Simulation summary

[HSE06//r²SCAN+rVV10] initially bare bixbyite In2O3(111), after adsorbing 1.7 HBr per nm², reaction HBr(g) → HBr(surface, split or whole), 1.78 nm² cell (remark: not checked against measurements): mean energy change of the reaction on going from zero to this coverage = -2.54 eV, ΔE_r averaged over the coverage interval starting at 0.6 nm⁻² and ending at this coverage = -2.47 eV